{"formula": "gallium mononitride (GaN)", "case": "Fe_i, charge +3, spin 5/2, about C3v symmetry, nucleus: Ga with 4 N at 1.88 to 2.06 Å and 1 Fe at 2.54 Å, 2.54 Å from the atom with the most spin, mean of 3 alike", "xc": "DD-PBE0 on HSE06 geometries", "remark": "the sign means little, as η is near 1", "⁶⁹Ga quadrupolar coupling constant C_Q [MHz]": -43.1}
{"formula": "N-transfer step from adsorbed CHC(CH)N to the Mo(111) surface, CHC(CH)N* → CHCCH* + N*", "xc": "RPBE//rev-vdW-DF2", "activation energy from the adsorbed reactant [eV]": 0.67}
{"formula": "a free-standing (001) film of 6 cation layers cut from monoclinic (P21/c) ZrO2", "case": "with 3 H2O taken up on each face per 27 Å² cell", "xc": "r²SCAN+rVV10", "remark": "not checked against measurements; some molecules are loosely bound and turn easily; sensitive to the arrangement of H; the k-mesh can miss a band edge", "ionisation energy on the higher-vacuum-level side [eV]": 7.17, "ionization energy of the surface with the lower vacuum level [eV]": 6.20, "depth of the conduction band minimum below the higher of the two surface vacuum levels [eV]": 2.91, "electron affinity (E_vac − E_C), lower-E_vac surface [eV]": 1.95, "theoretical bandgap (counting any surface states) [eV]": 4.26}
{"formula": "gaseous Sn(NH2)⁻", "case": "triplet, anion of: amidotin", "xc": "r²SCAN-D4//ωB97X-D3(BJ)", "remark": "the singlet is spin-contaminated, so the true gap is probably about twice this", "E_el(S = 0) − E_el(S = 1) [eV]": 0.17}
{"formula": "gas-phase reaction InH2Ph → InH + C6H6", "xc": "r²SCAN-D4//PBE0-D3(BJ)", "remark": "not checked against measurements", "reaction enthalpy at 298 K [kJ mol⁻¹]": -7.1}
{"formula": "(101) surface of α-cristobalite SiO2 with a single-silanol density of 4.9 nm⁻²", "case": "C atom (in C6H16HfN2; bonded to 3 H and C; one of 2 alike) of the adsorbed product of the step O-Hf(NEtMe)3* + H → O-Hf(NEtMe)2* + HNEtMe (earlier: Hf(NEtMe)4 binds at O-H and loses NEtMe as HNEtMe), 0.61 nm⁻² coverage", "xc": "PBEsol ΔSCF on r²SCAN+rVV10 geometries", "remark": "not checked against measurements; the product may have lower forms", "C 1s core-level shift (CLS) relative to the C atom with 3 H and one C as nearest neighbors in the free Hf(NEtMe)4 molecule [eV]": 0.01}
{"formula": "vacant O site near the junction of HfSiO4 with the (001) surface of Si", "case": "defect 0.4 Å deep in amorphous HfSiO4 from its interface (no. 1) with the top surface of (001)-oriented Si, at a site with bonds to 1 Hf and 1 Si", "xc": "HISS", "remark": "one site in one model; a metastable level in HSE06; a lower structure may be missing; the same calculation in HSE06 missed its lab check", "ε(+2/+1) − E_VBM, Si [eV]": 0.10}
{"formula": "lone Al atom adsorbed on H-covered Si(100)-2×1 (two H per dimer, one on each Si atom)", "xc": "transition-state theory on r²SCAN+rVV10", "remark": "this method missed its lab check on barriers; may depend on the cell and k-mesh; only a scale, as the barrier is under 3 kT", "rate constant k_hop(100 °C) per path, easiest direction [s⁻¹]": 1.8e+11, "rate constant k_hop(250 °C) per path, easiest direction [s⁻¹]": 3.8e+11, "rate constant k_hop(400 °C) per path, easiest direction [s⁻¹]": 5.9e+11}